Calculations on a two-dimensional (2D) nanosheet of ordered SiAs$_{0.5}$P$_{0.5}$ (space group No. 8) (layer number N = 1) with PBE+D3(BJ) (remark: doubtful) yield an ionization energy of 5.6 eV.
With HSE06@PBE, we obtain for a sheet of 1T-HfSe2 (space group P-3m1) (2 layers) an ionization energy of 5.9 eV.